DFT results

Task: estimate the rev-vdW-DF2 result for adsorbed PH3 on the clean (001) face of tetragonal W2N (isostructural with β-Mo2N) (coverage 0.68 per nm², intact) (remark: the surface is metastable, as it has a lower form; at best metastable, as a reacted form is lower in r2SCAN+rVV10).
Answer: d_min(P_ads-W_surf) 2.48 angstrom